When a Si atom (bonded to N and 3 C; one of 2 alike) of intact adsorbed SiMe3(NHSiMe3) on bare Ta(110) slab (coverage 0.81 per nm²) is calculated with r²SCAN+rVV10, the bond length d(Si-N) is 1.82 Å, the min. Si-C bond distance is 1.86 Å, the d_max(Si–C) is 1.88 Å and the height above the topmost non-hydrogen atom of the adsorbate-free surface is 3.7 Å.